First-principles data

amorphous oxide with a metal composition of In:Ga:Zn = 3:1:1, O atom (bonded to 1 In, 1 Ga and 2 Zn; 2.49 Å from the defect) at an O vacancy holding one H (charge +1; as H on metal; the missing O was bonded to 3 In; nearest metals In at 2.0 Å, In at 2.1 Å, In at 2.3 Å, Zn at 2.8 Å and Ga at 3.3 Å) by HSE06 on r2SCAN geometries (remark: such values missed their lab check; a learned potential made the glass; includes a lasting rearrangement of the glass) -> nuclear quadrupole coupling constant C_Q of ¹⁷O 2.61 MHz
amorphous oxide with a metal composition of In:Ga:Zn = 1:4:1, O atom (bonded to 1 In, 2 Ga and 1 Zn at 1.84 to 2.27 Å), defect-free quenched configuration #5 by LAK on r2SCAN geometries (remark: such values missed their lab check; a learned potential made the glass) -> nuclear quadrupole coupling constant C_Q of ¹⁷O -2.74 MHz
amorphous InGaZnO4 (cooled at 3 K/ps), O atom (bonded to 1 In, 1 Ga and 1 Zn; 3.08 Å from the defect) at an O vacancy with one H 3.7 Å away (charge -1; as H on metal; the missing O was bonded to 1 In, 1 Ga and 2 Zn; the metals nearest to the vacant site are Ga at 1.2 Å, Ga at 1.7 Å, Ga at 2.8 Å, Zn at 3.0 Å and In at 3.3 Å) by r²SCAN (remark: such values missed their lab check; a learned potential made the glass; it may ionize in a larger cell; metals trap two of the electrons, and in HSE06 such forms are almost never as stable as charge +1) -> nuclear quadrupole coupling constant C_Q of ¹⁷O 5.29 MHz, EFG tensor asymmetry 0.47
amorphous oxide with a metal composition of In:Ga:Zn = 3:2:1, O atom (bonded to 2 In and 1 Ga; 3.29 Å from the defect) at an O vacancy holding one H (charge -1; as H on metal; the missing O was bonded to 3 In; nearest metals In at 1.9 Å, In at 2.0 Å, In at 2.4 Å, In at 3.0 Å and Ga at 3.5 Å) by LAK on r2SCAN geometries (remark: such values missed their lab check; a learned potential made the glass; metals trap two of the electrons, and in HSE06 such forms are almost never as stable as charge +1) -> nuclear quadrupole coupling constant C_Q of ¹⁷O -4.23 MHz
amorphous oxide with a metal composition of In:Ga:Zn = 2:3:1, O atom (bonded to 2 In and 2 Ga; 3.00 Å from the defect) at interstitial H (charge -1; as H on metal; nearest metals In at 1.7 Å, In at 3.0 Å, Ga at 3.1 Å, Ga at 3.3 Å and Ga at 3.6 Å) by r²SCAN (remark: such values missed their lab check; a learned potential made the glass; usually not the lowest form at this charge) -> nuclear quadrupole coupling constant C_Q of ¹⁷O -3.19 MHz, EFG tensor asymmetry 0.64
amorphous ternary oxide containing indium and zinc in a mole ratio of 1 to 2, O atom (bonded to 3 In; to 2 In and 2 Zn without the defect; 1.76 Å from the defect) at an O vacancy with two H 4.3 Å away (charge 0; as two H on metals; the missing O was bonded to 4 In; the metals nearest to the vacant site are In at 2.2 Å, In at 2.7 Å, In at 2.7 Å, In at 2.9 Å and Zn at 3.0 Å) by LAK on r2SCAN geometries (remark: such values missed their lab check; a learned potential made the glass; includes a lasting rearrangement of the glass) -> nuclear quadrupole coupling constant C_Q of ¹⁷O 4.13 MHz
amorphous ternary oxide containing gallium and zinc in a mole ratio of 5 to 1, O atom (bonded to 2 Ga and 2 Zn at 1.89 to 2.11 Å), defect-free quenched configuration #8 by LAK on r2SCAN geometries (remark: such values missed their lab check; a learned potential made the glass) -> nuclear quadrupole coupling constant C_Q of ¹⁷O 3.36 MHz
amorphous In-Ga-Zn oxide (In:Ga:Zn = 1:1:2), O atom (bonded to 1 In and 2 Ga; 2.96 Å from the defect) at interstitial H (charge +1; as a hydroxyl; nearest metals Zn at 2.4 Å, Zn at 2.6 Å, Ga at 2.6 Å, In at 2.8 Å and Ga at 2.8 Å) by HSE06 on r2SCAN geometries (remark: such values missed their lab check; a learned potential made the glass) -> nuclear quadrupole coupling constant C_Q of ¹⁷O 5.02 MHz
amorphous In-Ga-Zn oxide (In:Ga:Zn = 5:1:6), O atom (bonded to 1 In, 1 Ga and 2 Zn; 2.70 Å from the defect) at an O vacancy holding one H (charge +1; as H on metal; the missing O was bonded to 2 In and 2 Zn; nearest metals In at 1.8 Å, In at 2.1 Å, Zn at 2.4 Å, Zn at 2.7 Å and Zn at 2.9 Å) by r²SCAN (remark: such values missed their lab check; a learned potential made the glass; includes a lasting rearrangement of the glass) -> nuclear quadrupole coupling constant C_Q of ¹⁷O -2.55 MHz, EFG tensor asymmetry 0.73
amorphous ternary oxide containing indium and gallium in a mole ratio of 3 to 1, O atom (bonded to 3 In and 1 Ga; 3.17 Å from the defect) at an O vacancy with one H 2.3 Å away (charge -1; as H on metal; the missing O was bonded to 4 In; the metals nearest to the vacant site are Ga at 1.6 Å, In at 2.2 Å, In at 2.3 Å, In at 2.6 Å and In at 3.7 Å) by r²SCAN (remark: such values missed their lab check; a learned potential made the glass; it may ionize in a larger cell; metals trap two of the electrons, and in HSE06 such forms are almost never as stable as charge +1) -> nuclear quadrupole coupling constant C_Q of ¹⁷O -1.98 MHz, EFG tensor asymmetry 0.70
amorphous ternary oxide containing indium and zinc in a mole ratio of 1 to 1, O atom (neighbours Zn at 2.10 Å (which has 4 O), In at 2.19 Å (5 O), Zn at 2.21 Å (5 O), In at 2.30 Å (6 O); 2.35 Å from the defect) at an O vacancy (charge +2; the missing O was bonded to 2 In and 2 Zn; nearest metals Zn at 2.1 Å, In at 2.3 Å, Zn at 2.5 Å, In at 3.0 Å and In at 3.6 Å) by HSE06 on r2SCAN geometries (remark: such values missed their lab check; a learned potential made the glass; includes a lasting rearrangement of the glass) -> nuclear quadrupole coupling constant C_Q of ¹⁷O 2.56 MHz, EFG tensor asymmetry 0.73
amorphous oxide with a metal composition of In:Ga:Zn = 1:2:1, O atom (bonded to 1 In, 2 Ga and 1 Zn at 1.88 to 2.18 Å), defect-free quenched configuration #8 by r2SCAN with semicore states (remark: such values missed their lab check; a learned potential made the glass) -> nuclear quadrupole coupling constant C_Q of ¹⁷O 3.67 MHz
amorphous Ga-Zn oxide (Ga:Zn = 1:1), O atom (bonded to 2 Ga and 2 Zn at 1.89 to 2.28 Å) (the lower in coupling of 2 such), defect-free, quenched sample 4 by r2SCAN with semicore states (remark: such values missed their lab check; a learned potential made the glass; the sign means little, as η is near 1) -> nuclear quadrupole coupling constant C_Q of ¹⁷O 3.01 MHz
amorphous oxide with a metal composition of In:Ga:Zn = 1:1:4, O atom (bonded to 2 In and 2 Zn; 2.50 Å from the defect) at an O vacancy (charge 0; the missing O was bonded to 2 In and 2 Zn; nearest metals In at 1.5 Å, Zn at 1.8 Å, Zn at 2.2 Å, Ga at 3.0 Å and In at 3.1 Å) by r²SCAN (remark: such values missed their lab check; a learned potential made the glass) -> nuclear quadrupole coupling constant C_Q of ¹⁷O -2.63 MHz, EFG tensor asymmetry 0.83
amorphous In-Zn oxide (In:Zn = 1:5), O atom (bonded to 4 Zn; 3.36 Å from the defect) at an O vacancy holding two H (charge 0; as two H on metals; the missing O was bonded to 2 In and 2 Zn; nearest metals Zn at 2.1 Å, Zn at 2.1 Å, In at 2.2 Å, In at 2.8 Å and Zn at 3.2 Å) by HSE06 on r2SCAN geometries (remark: such values missed their lab check; a learned potential made the glass) -> nuclear quadrupole coupling constant C_Q of ¹⁷O -2.85 MHz
amorphous oxide with a metal composition of In:Ga:Zn = 2:1:2, O atom (bonded to 1 In and 2 Ga; 3.10 Å from the defect) at an O vacancy (charge 0; the missing O was bonded to 2 Ga and 1 Zn; nearest metals Ga at 1.3 Å, Zn at 1.9 Å, Ga at 2.7 Å, Zn at 2.8 Å and In at 3.4 Å) by HSE06 on r2SCAN geometries (remark: such values missed their lab check; a learned potential made the glass; includes a lasting rearrangement of the glass) -> nuclear quadrupole coupling constant C_Q of ¹⁷O 5.78 MHz
amorphous In-Ga oxide (In:Ga = 1:1), O atom (neighbours Ga at 1.84 Å (which has 4 O), In at 2.11 Å (3 O), In at 2.13 Å (5 O); 1.97 Å from the defect) at an O vacancy with one H 3.4 Å away (charge -1; as H on metal; the missing O was bonded to 3 In and 1 Ga; the metals nearest to the vacant site are In at 1.5 Å, In at 2.0 Å, Ga at 2.2 Å, In at 3.3 Å and Ga at 3.6 Å) by HSE06 on r2SCAN geometries (remark: such values missed their lab check; a learned potential made the glass; metals trap two of the electrons, and in HSE06 such forms are almost never as stable as charge +1) -> nuclear quadrupole coupling constant C_Q of ¹⁷O 5.07 MHz, EFG tensor asymmetry 0.21
amorphous oxide with a metal composition of In:Ga:Zn = 2:1:3, O atom (bonded to 2 In and 2 Zn; 3.43 Å from the defect) at interstitial H (charge -1; as a hydroxyl; nearest metals Zn at 2.5 Å, Zn at 2.6 Å, Zn at 2.6 Å, Ga at 2.7 Å and In at 2.7 Å) by r²SCAN (remark: such values missed their lab check; a learned potential made the glass; it may ionize in a larger cell; metals trap two of the electrons, and in HSE06 such forms are almost never as stable as charge +1; the sign means little, as η is near 1) -> nuclear quadrupole coupling constant C_Q of ¹⁷O -2.16 MHz, EFG tensor asymmetry 0.94
amorphous ternary oxide containing indium and gallium in a mole ratio of 2 to 1, O atom (bonded to 2 In and 1 Ga; 3.78 Å from the defect) at an O vacancy (charge 0; the missing O was bonded to 2 In and 2 Ga; nearest metals In at 1.8 Å, Ga at 1.8 Å, In at 2.1 Å, Ga at 2.3 Å and Ga at 3.7 Å) by HSE06 on r2SCAN geometries (remark: such values missed their lab check; a learned potential made the glass) -> nuclear quadrupole coupling constant C_Q of ¹⁷O 4.26 MHz
amorphous ternary oxide containing indium and zinc in a mole ratio of 1 to 3, O atom (bonded to 2 In and 2 Zn; 3.76 Å from the defect) at interstitial H (charge +1; as a hydroxyl; nearest metals Zn at 2.3 Å, Zn at 2.4 Å, In at 2.6 Å, In at 2.8 Å and In at 2.9 Å) by LAK on r2SCAN geometries (remark: such values missed their lab check; a learned potential made the glass; the sign means little, as η is near 1) -> nuclear quadrupole coupling constant C_Q of ¹⁷O 2.44 MHz
amorphous Ga-Zn oxide (Ga:Zn = 1:5), O atom (bonded to 4 Zn; 2.38 Å from the defect) at an O vacancy (charge +2; the missing O was bonded to 1 Ga and 3 Zn; nearest metals Zn at 1.8 Å, Zn at 2.1 Å, Zn at 2.3 Å, Ga at 2.5 Å and Zn at 3.2 Å) by r²SCAN (remark: such values missed their lab check; a learned potential made the glass) -> nuclear quadrupole coupling constant C_Q of ¹⁷O -1.56 MHz, EFG tensor asymmetry 0.70
amorphous ternary oxide containing indium and zinc in a mole ratio of 5 to 1, O atom (bonded to 3 In at 2.07 to 2.20 Å), defect-free quenched configuration #6 by r2SCAN with semicore states (remark: such values missed their lab check; a learned potential made the glass) -> nuclear quadrupole coupling constant C_Q of ¹⁷O 2.30 MHz
amorphous oxide with a metal composition of In:Ga:Zn = 2:1:1, O atom (bonded to 2 In and 1 Zn; 3.25 Å from the defect) at interstitial H (charge -1; as a hydroxyl; nearest metals Zn at 2.4 Å, Zn at 2.4 Å, Ga at 2.8 Å, In at 2.9 Å and Ga at 3.0 Å) by LAK on r2SCAN geometries (remark: such values missed their lab check; a learned potential made the glass; it may ionize in a larger cell; metals trap two of the electrons, and in HSE06 such forms are almost never as stable as charge +1) -> nuclear quadrupole coupling constant C_Q of ¹⁷O 4.59 MHz
amorphous In-Ga-Zn oxide (In:Ga:Zn = 3:1:2), O atom (neighbours Ga at 1.98 Å (which has 4 O), Zn at 2.11 Å (4 O), In at 2.12 Å (5 O), Ga at 2.22 Å (5 O); 2.39 Å from the defect) at an O vacancy (charge 0; the missing O was bonded to 3 In and 1 Ga; nearest metals In at 1.5 Å, Ga at 1.8 Å, In at 2.3 Å, In at 2.4 Å and Zn at 3.0 Å) by HSE06 on r2SCAN geometries (remark: such values missed their lab check; a learned potential made the glass; it may ionize in a larger cell) -> nuclear quadrupole coupling constant C_Q of ¹⁷O 3.69 MHz, EFG tensor asymmetry 0.50
amorphous oxide with a metal composition of In:Ga:Zn = 1:3:6, O atom (bonded to 1 In, 1 Ga and 1 Zn at 1.82 to 2.21 Å), defect-free quenched configuration #6 by LAK on r2SCAN geometries (remark: such values missed their lab check; a learned potential made the glass) -> nuclear quadrupole coupling constant C_Q of ¹⁷O 3.40 MHz
amorphous ternary oxide containing gallium and zinc in a mole ratio of 1 to 2, O atom (bonded to 4 Zn at 1.86 to 2.08 Å), defect-free quenched configuration #6 by LAK on r2SCAN geometries (remark: such values missed their lab check; a learned potential made the glass) -> nuclear quadrupole coupling constant C_Q of ¹⁷O 3.24 MHz
amorphous ternary oxide containing indium and zinc in a mole ratio of 2 to 1, O atom (bonded to 2 In and 1 Zn; to 2 In and 2 Zn without the defect; 2.88 Å from the defect) at interstitial H (charge +1; as a hydroxyl; nearest metals In at 2.6 Å, In at 2.6 Å, In at 2.7 Å, Zn at 2.8 Å and Zn at 2.9 Å) by LAK on r2SCAN geometries (remark: such values missed their lab check; a learned potential made the glass) -> nuclear quadrupole coupling constant C_Q of ¹⁷O 3.45 MHz
amorphous In-Ga oxide (In:Ga = 1:2), O atom (bonded to 2 In and 1 Ga; to 1 In and 2 Ga without the defect; 2.37 Å from the defect) at an O vacancy (charge +2; the missing O was bonded to 2 In and 1 Ga; nearest metals Ga at 2.1 Å, In at 2.2 Å, In at 2.4 Å, Ga at 2.9 Å and Ga at 3.4 Å) by r²SCAN (remark: such values missed their lab check; a learned potential made the glass) -> nuclear quadrupole coupling constant C_Q of ¹⁷O 5.98 MHz, EFG tensor asymmetry 0.60
amorphous Ga₂O₃ (a-Ga₂O₃), O atom (bonded to 3 Ga; 2.55 Å from the defect) at an O vacancy holding one H (charge +1; as H on metal; the missing O was bonded to 3 Ga; nearest metals Ga at 1.9 Å, Ga at 2.2 Å, Ga at 2.6 Å, Ga at 2.7 Å and Ga at 2.9 Å) by r²SCAN (remark: such values missed their lab check; a learned potential made the glass) -> nuclear quadrupole coupling constant C_Q of ¹⁷O 5.12 MHz, EFG tensor asymmetry 0.34
amorphous oxide with a metal composition of In:Ga:Zn = 1:3:2, O atom (bonded to 2 Ga and 1 Zn; 2.76 Å from the defect) (the lower in coupling of 2 such) at an O vacancy (charge 0; the missing O was bonded to 1 In and 2 Ga; nearest metals Ga at 1.6 Å, Ga at 1.8 Å, In at 2.5 Å, Ga at 3.0 Å and Zn at 3.2 Å) by LAK on r2SCAN geometries (remark: such values missed their lab check; a learned potential made the glass) -> nuclear quadrupole coupling constant C_Q of ¹⁷O 4.18 MHz
amorphous In-Ga oxide (In:Ga = 1:5), O atom (bonded to 1 In and 2 Ga; 2.64 Å from the defect) at an O vacancy (charge 0; the missing O was bonded to 1 In and 2 Ga; nearest metals In at 1.8 Å, Ga at 1.8 Å, Ga at 3.0 Å, Ga at 3.1 Å and Ga at 3.5 Å) by r²SCAN (remark: such values missed their lab check; a learned potential made the glass) -> nuclear quadrupole coupling constant C_Q of ¹⁷O 6.31 MHz, EFG tensor asymmetry 0.33